Computed values

SCAN+rVV10 run on CaMg2Ir (space group Cmcm), -0.5% biaxial strain in the (001) plane finished: density of states within about 0.2 eV of the Fermi level = 0.391 states/eV per atom
DFT (PBEsol) run on AuRh₇ (space group Fm3̄m), uniaxial [110] strain of +2.4%, laterally clamped finished: density of states within about 0.2 eV of the Fermi level = 1.687 states/eV per atom, energy relative to the unstrained cell = 10.97 meV/atom, uniaxial stress, positive in tension = 9.939 GPa
HSE06 hybrid DFT run on YGaSiGe (space group P4/mmm) (remark: doubtful: the k-mesh, or the interpolation on it, may be too coarse) finished: density of states within about 0.2 eV of the Fermi level = 0.388 states/eV per atom
HSE06 hybrid DFT run on V2Sn (space group Cmcm), on the lattice of V2Al finished: density of states within about 0.2 eV of the Fermi level = 0.400 states/eV per atom
r2SCAN meta-GGA run on TiPd₂ (space group I4/mmm), under 5 GPa finished: density of states within about 0.2 eV of the Fermi level = 0.634 states/eV per atom, mean Fermi velocity = 3.463 10⁵ m/s
HSE06 hybrid DFT run on IrRhSi₂ (space group P2₁/m), (010)-plane biaxial strain: +1% (remark: doubtful: the average over energy may be far from the value at the Fermi level itself, and can even change the other way) finished: density of states within about 0.2 eV of the Fermi level = 0.098 states/eV per atom
r2SCAN+SOC run on La4Au3Pb (space group Pmm2), on the lattice of La4Au3Ge finished: density of states within about 0.2 eV of the Fermi level = 0.865 states/eV per atom
HSE06 hybrid DFT run on ScInGe (space group Cmcm) finished: density of states within about 0.2 eV of the Fermi level = 0.266 states/eV per atom, shear modulus (Hill average) = 34.68 GPa, Young's modulus (Hill average) = 90.17 GPa, Poisson's ratio (Hill average) = 0.300, longitudinal speed of sound in a polycrystal = 4.438 km/s, transverse speed of sound in a polycrystal = 2.371 km/s
DFT-LDA run on VMnCoNi (space group Pmmm) finished: density of states within about 0.2 eV of the Fermi level = 0.867 states/eV per atom, mean Fermi velocity = 2.924 10⁵ m/s, spin polarisation near the Fermi level = 14.56 %, shear modulus (Hill average) = 140.4 GPa, Young's modulus (Hill average) = 358.4 GPa, largest spin moment on one atom = 1.203 μB
r2SCAN meta-GGA run on ZnCuHf₂O₆ (space group R3) finished: density of states within about 0.2 eV of the Fermi level = 0.444 states/eV per atom, spin polarisation near the Fermi level = -100 %, largest spin moment on one atom = 0.669 μB
WC run on USn (space group R3̄m), uniaxially strained by +2.4% along [0001] finished: density of states within about 0.2 eV of the Fermi level = 2.179 states/eV per atom, mean Fermi velocity = 2.406 10⁵ m/s, spin polarisation near the Fermi level = 53.27 %, largest spin moment on one atom = 1.757 μB
DFT (PBEsol) run on Ir5Cu (space group P4/mmm), on the lattice of Ni5Cu finished: density of states within about 0.2 eV of the Fermi level = 0.617 states/eV per atom